According to DFT-HSE06, CaCuTe2 in P4/mmm (on the lattice of CaAgTe2) has a theoretical band-gap energy of 0.0 eV.
At the HSE12s level, Au₂NiSn₄ in R3̄m (in the PdAu₂Sn₄ lattice) shows a theoretical band-gap energy of 0.0 eV.
At the DFT-HSE06 level, H₆MnNaRb₂ in P3̄m1 shows a theoretical band-gap energy of 2.5 eV.
At the PBEsol+D3(BJ) level, C₂₂H₁₀Cl₄N₂ in P1̄ (at 1 gigapascals) shows a theoretical band-gap energy of 1.4 eV.
At the rMGGAC level, BiGa₆P₂Sb₃ in P3m1 shows a theoretical band-gap energy of 0.0 eV.
As measured, unstrained O2Ti (phase not stated) has a band gap of 3.0 eV (298 K). According to DFT (LDA), ramsdellite O₂Ti in Pnma ((100) plane strained biaxially by +2%, remaining dimensions unchanged) has a theoretical band-gap energy of 2.4 eV.
According to DFT-HSE06, CY in Cmcm (in the YB lattice) has a theoretical band-gap energy of 0.0 eV.
According to DFT-HSE06, Cr₉W₄ in R3̄m has a theoretical band-gap energy of 0.0 eV.
According to DFT-HSE06, As₃B₂Ga in Imm2 (in the GaB₂P₃ lattice) has a theoretical band-gap energy of 0.8 eV.
At the DFT-HSE06 level, ordered Rb₀.₅K₀.₅N₃ in I422 shows a theoretical band-gap energy of 5.5 eV.
According to vdW-DF-cx, Ba₃CaHf₂S₈ in P3̄m1 has a theoretical band-gap energy of 2.3 eV.
According to DFT-HSE06, BiPRb₂Sn₂ in P3m1 (remark: doubtful: the gap is so narrow that the bands may be crossed or inverted) has a theoretical band-gap energy of 0.1 eV.
At the r2SCANh level, Ga3Al3As2Sb4 in P3m1 shows a theoretical band-gap energy of 0.0 eV.
According to DFT-HSE06, Ag₂CdGa₂S₈Zn₃ in P1 (at 8 gigapascals) has a theoretical band-gap energy of 3.0 eV.
According to PBEsol+DMFT, AgAlNi₂Te₄ in I4̄2m has a theoretical band-gap energy of 0.0 eV.
According to DFT-PBEsol, Cd₄S₄TeZn in Imm2 has a theoretical band-gap energy of 0.4 eV.